4H-SiC [P63mc], B on Si's site next to a vacancy of C, on the hexagonal site of C and the quasi-cubic site of Si, net spin 1 μB at charge 0 and 0 μB at charge -1
functional: HISS
remark: such values missed their lab check
spectral width of the emission at T = 0 K (h⁺ capture, initial q = -1): 0.41 eV

monoclinic HfO2 [P21/c, No. 14], interstitial Ir atom (Ir_{i}), spin magnetic moments of 1 and 0 μB in charge states 0 and -1, respectively, metastable in charge state -1
functional: HSE06 hybrid DFT
remark: one charge is never the lowest (negative U); the host also self-traps holes; such values missed their lab check
spectral width of the emission at T = 0 K (h⁺ capture, initial q = -1): 0.49 eV

β-Ga2O3, interstitial N atom (N_{i}), spin magnetic moments of 1 and 0 μB in charge states 0 and -1, respectively, metastable in charge state -1
functional: HSE06 hybrid DFT
remark: the host also self-traps holes; such values missed their lab check
spectral width of the emission at T = 0 K (h⁺ capture, initial q = -1): 0.55 eV

beta-Si3N4 [P63/m, No. 176], complex of Si-site Ge and a N-site vacancy (GeSi–VN), nitrogen site having 3 silicon neighbours, mean distance 1.74 Å, excess of spin-up over spin-down worth 0 μB at charge +1 and 1 μB at charge 0, charge 0 relaxed to a metastable form
functional: DD-r2SCAN
remark: such values missed their lab check
PL FWHM (0 K, electron capture, initial charge +1): 0.53 eV
spectral width of the emission at T = 0 K (h⁺ capture, initial q = 0): 0.53 eV

α-quartz SiO2, complex of Si-site As and an O-site vacancy (AsSi–VO), net magnetization 1 μB (q = 0), 0 μB (q = -1)
functional: DD-r2SCAN
remark: such values missed their lab check
PL FWHM (0 K, electron capture, initial charge 0): 0.59 eV
spectral width of the emission at T = 0 K (h⁺ capture, initial q = -1): 0.60 eV

wurtzite GaN, interstitial Pt atom (Pt_{i}), net magnetization 0 μB (q = +2), 1 μB (q = +1)
functional: HSE06 hybrid DFT
remark: such values missed their lab check
PL FWHM (0 K, electron capture, initial charge +2): 0.29 eV

zinc-blende SiGe [F-43m, No. 216], interstitial vanadium atom, chemically ordered alloy, total spin moment of 2 μ_B in the +1 charge state and 1 μ_B in the 0 charge state, with the +1 state in a metastable geometry
functional: r2SCAN meta-GGA
remark: the spin is unsure; such values missed their lab check
PL FWHM (0 K, electron capture, initial charge +1): 0.09 eV
spectral width of the emission at T = 0 K (h⁺ capture, initial q = 0): 0.09 eV

diamond-cubic Ge [Fd-3m, No. 227], substitutional Fe (FeGe), net magnetization 5 μB (q = -1), 4 μB (q = -2)
functional: r2SCAN meta-GGA
remark: one charge would lose its carrier to a band; such values missed their lab check
spectral width of the emission at T = 0 K (h⁺ capture, initial q = -2): 0.07 eV